First-principles data

crystal & space group & theory & result & expt. \\
\hline
rhombohedral U$_{3}$LiK$_{3}$S$_{8}$ & R-3m & r²SCAN+rVV10 shifted to the HSE06 gap & n$_{o}$(589 nm) 2.95; refractive index along the c axis at 589 nm 2.06 & - \\
triclinic C$_{4}$H$_{12}$BN & P-1 & r²SCAN+rVV10 shifted to the HSE06 gap & n(589 nm) at 33° from the a axis 1.61; 589 nm refractive index for polarization 36° off the c-axis 1.63; RI at 589 nm (vibration direction 43° from b) 1.64 & - \\
delta-Y2S3 & P21/m & r²SCAN shifted to the HSE06 gap & refractive index along the c axis at 589 nm 2.54; real part of the refractive index for E ∥ b at 589 nm 2.56; index of refraction for 589 nm light polarized perpendicular to the bc-plane 2.58 & refractive index = 2.61 (at 589 nm) \\
orthorhombic rubidium tetracyanoplatinate & Imma & r²SCAN shifted to the HSE06 gap & n (E ∥ a, λ = 589 nm) 1.64; real part of the refractive index for E ∥ b at 589 nm 1.79; refractive index along the c axis at 589 nm 1.79 & - \\
triclinic TiCsPS$_{5}$ & P-1 & r²SCAN+rVV10 shifted to the HSE06 gap & n(589 nm) at 29° from the a axis 2.38; 589 nm refractive index for polarization 40° off the c-axis 2.59; RI at 589 nm (vibration direction 3° from b) 2.91 & - \\
NaVCl2F4 & C2/m & r²SCAN shifted to the HSE06 gap & 589 nm refractive index for polarization 3° off the c-axis 1.71; real part of the refractive index for E ∥ b at 589 nm 1.71; refractive index at 589 nm for light polarized almost perpendicular to the bc plane 2.65 & - \\
monoclinic C$_{10}$H$_{8}$N$_{2}$O$_{2}$ & C2/c & r²SCAN+rVV10 shifted to the HSE06 gap & 589 nm refractive index for polarization 42° off the c-axis 1.76; real part of the refractive index for E ∥ b at 589 nm 2.12; n(589 nm) at 24° from the a axis 2.19 & - \\
monoclinic Th$_{2}$PbRb$_{2}$Te$_{6}$ & C2/m & r²SCAN+rVV10 shifted to the HSE06 gap & refractive index along c* at a wavelength of 589 nm 2.59; real part of the refractive index for E ∥ b at 589 nm 3.04; n (E ∥ a, λ = 589 nm) 3.04 & - \\
rhombohedral YLa$_{3}$Se$_{6}$ & R-3 & r²SCAN+rVV10 shifted to the HSE06 gap & n$_{o}$(589 nm) 2.61; refractive index along the c axis at 589 nm 2.56 & - \\
triclinic NbP$_{2}$Se$_{6}$ & P1 & r²SCAN+rVV10 shifted to the HSE06 gap & 589 nm refractive index for polarization 53° off the c-axis 3.31; RI at 589 nm (vibration direction 31° from b) 3.81; n(589 nm) at 24° from the a axis 3.84 & - \\
triclinic VUSr$_{2}$S$_{6}$ & P-1 & r²SCAN shifted to the HSE06 gap & 589 nm refractive index for polarization 22° off the c-axis 3.14; RI at 589 nm (vibration direction 60° from b) 3.28; n(589 nm) at 23° from the a axis 3.70 & - \\
trigonal Sn$_{3}$TiBa$_{4}$Si$_{12}$O$_{36}$ & P312 & r²SCAN shifted to the HSE06 gap & n$_{o}$(589 nm) 1.67; refractive index along the c axis at 589 nm 1.66 & - \\